With r2SCAN, we obtain for wurtzite Zn0.67Mg0.33O with Sc on 8.33% of the cation sites and compensating vacancies on 4.17% of the cation sites (stress-free, one quasi-random Zn26Mg16Sc4O48 cell) (remark: not checked against measurements) a c-axis longitudinal speed of sound under open-circuit conditions of 6.08 km s⁻¹.

With HSE06, we obtain for wz-GaN with a cation-site Cr concentration of 25% (stress-free, one quasi-random Ga36Cr12N48 cell) (remark: not checked against measurements; an electronic state is unsure) a c-axis longitudinal speed of sound under open-circuit conditions of 7.38 km s⁻¹.

With r2SCAN+rVV10, we obtain for wurtzite GaN alloyed with Be and Zr at 4.17% and 4.17% of the cation sites, respectively (stress-free, one quasi-random Ga44Be2Zr2N48 cell) (remark: not checked against measurements) a c-axis longitudinal speed of sound under open-circuit conditions of 7.99 km s⁻¹.